Task: estimate the r2SCAN+rVV10 result for a 5-layer-thick WSe₂ film stacked AbA-BaB-AcA-BaB-AbA (stacking sequence read from the bottom up, capital letters denote anions).
Answer: lattice constant set equal to that of the freestanding monolayer 3.303 Å

Q: What does HSE06 on r2SCAN geometries give for an O atom (bonded to 2 Ga and 1 Zn at 1.83 to 1.97 Å) in melt-quenched amorphous InGaZnO₄ (quench rate 270 K/ps) (defect-free, melt-quenched sample 7) (remark: such values missed their lab check; a learned potential made the glass)?
A: The C_Q (e²qQ/h) of ¹⁷O is 4.73 MHz.

Task: estimate the r2SCAN + T-matrix and Boltzmann transport result for Si-site P in zinc blende GeSi (space group No. 216) (ordered structure, +1 charge state, electron-phonon scattering neglected) (remark: this method missed its lab check on dopants that give free carriers; the real, disordered material conducts heat much less well).
Answer: κph (T = 300 K, n_def = 1 × 10¹⁷ cm⁻³) 128 W m⁻¹ K⁻¹, lattice thermal conductivity at 300 K for a defect concentration of 1 × 10¹⁸ cm⁻³ 128 W m⁻¹ K⁻¹, phonon thermal conductivity at 300 K and a defect density of 1 × 10¹⁹ cm⁻³ 126 W m⁻¹ K⁻¹, κph (T = 300 K, N_def = 1 × 10²⁰ cm⁻³) 116 W m⁻¹ K⁻¹ and κL at 300 K with 1 × 10²¹ defects/cm³ 76.6 W m⁻¹ K⁻¹

Task: estimate the HSE06 ΔSCF result for an O atom (bonded to 2 Si at 1.65 to 1.66 Å with an angle of 139°; 2.6 Å from the defect's centre; 2.9 Å into the amorphous SiO2 from the Si/SiO2 interface at the channel's upper face) at an O vacancy (charge 0; 2.2 Å into the amorphous SiO2 from the Si/SiO2 interface at the channel's upper face) in a stack of HfO2/SiO2 on Si(001) (remark: atoms' shifts narrowly missed their lab check; one small model of the interface).
Answer: O 1s binding energy shift with respect to the same atom without the defect -0.38 eV